Simulation summary

Co2AlSiGe [Cm] by PET-OMat-S (machine-learned potential) => energy of mixing ΔE_mix (reference states: Co₂AlSi₂ and Co₂AlGe₂, both in space group P3̄m1) 12.89 meV per atom